First-principles data

When Ru(Me-amd)2(CO)2 adsorbed on Ru(10-15) precovered with 17.7 Si per nm² (1.69 nm² cell, Me-amd: N,N'-dimethylacetamidinate) is calculated with rev-vdW-DF2 (remark: the layer is metastable), the Bader charge on the adsorbate (net) is -0.53 e, the adsorption-induced work function change is -0.88 eV and the highest harmonic vibrational frequency of the adsorbate is 3069 cm^-1.
We ran rev-vdW-DF2 on Al(N(CH₃)₂)Cl on the Al/Ru-terminated RuAl(110) surface and found that its Bader charge on the adsorbate (net) is 0.55 e, its ΔWF on adsorption, 1.01 nm² per adsorbate is 0.01 eV and its highest harmonic vibrational frequency of the adsorbate is 2986 cm^-1.
We ran r2SCAN+rVV10 on pyridine adsorbed on GaN(10-10), with one F on each top Ga and one H on each top N (coverage 1.01 per nm², intact) and found that its Bader charge on the adsorbate (net, positive for electron loss) is 0.08 e and its VL shift upon adsorption is -1.19 eV.
When SiMe3(OMe) adsorbed on bare monoclinic HfO2(-111) (coverage 0.76 per nm², intact) is calculated with r2SCAN+rVV10, the Bader charge on the adsorbate (net, positive for electron loss) is 0.04 e and the VL shift upon adsorption is -0.94 eV.
When CHOH on Ir(111) with 2.9 preadsorbed PF₃ per nm² (1.03 nm² cell) is calculated with rev-vdW-DF2, the Bader charge on the adsorbate (net) is 0.14 e, the adsorption-induced work function change is -0.20 eV and the highest harmonic vibrational frequency of the adsorbate is 3278 cm^-1.
We ran rev-vdW-DF2 on adsorbed CCHCHCHCO on Rh(100) and found that its Bader charge on the adsorbate (net) is -0.92 e, its ΔWF on adsorption, 1.16 nm² per adsorbate is -0.49 eV and its highest harmonic vibrational frequency of the adsorbate is 3050 cm^-1.